Calculated properties

crystal & space group & system & functional & remark & result \\
\hline
Hf2ON2 & P1, #1 & Si on the N site (Si_{N}), Wyckoff site 1a, x = 0.74, y = 0.49, z = 0.95 & r2SCAN with HSE06 band edges & further charges may be stable & 300 K emission peak width (FWHM) for capture of a VBM hole by the -1 charge state 0.44 eV \\
dhcp La & P63/mmc & dilute Ca solute & r2SCAN & it replaces La & enthalpy of solution from the pure element 0.19 eV; E_sol at the solubility limit 0.19 eV; relaxation volume ΔV_rel 4.8 Å³ per solute atom \\
Pd3P2S8 & P-3m1 & P and S on each other's sites, charge: 0 & r2SCAN+rVV10 & - & defect formation energy E_form of a closely spaced antisite pair 3.04 eV \\
Cu0.125Ga0.875N & P6_3mc, #186 & configurationally random alloy & r2SCAN & - & mean Ga–N NN distance 1.94 Å; mean Cu–N NN distance 1.96 Å \\
Sn7Mg12Ba2(11-20) & P-3, #147 & top layer Mg, then Sn, from the bulk band edges & r2SCAN & - & electron affinity (EA) 3.44 eV \\
NiAs-type palladium antimonide(10-10) & - & top layer Sb, then 2 Pd & r2SCAN & - & average surface stress (fxx + fyy)/2 (positive in tension) 0.6 N/m \\
Ga2Zn2SrBa2 & R-3m, #166 & - & r2SCAN+rVV10 & - & exfoliation energy 32.0 meV Å⁻²; E_exf 83 meV per atom; monolayer density of states at the Fermi level 0.47 per eV per atom; single-layer work function Φ 2.55 eV; out-of-plane distance between a layer's outermost nuclei 8.45 Å \\
Al10Fe2Th(110) & Cmcm, #63 & top layer 3 Al, then 2 Al & r2SCAN & - & work function φ 3.92 eV \\